compound	case	method	remark	solution energy at the lowest site (from the free gas, negative if bound, median over 5 cells) [eV]
densified amorphous SiO2	one He atom	r²SCAN on r²SCAN+rVV10 geometries	not checked against measurements; the glass is a bond-switching model	0.02